Within r2SCAN, V2Zn3 (I4/mmm) is found to have a lightness (L*) of 79, a CIELAB a* of 0.00, a color parameter b* of -4 and a C* value in CIELAB color space of 5.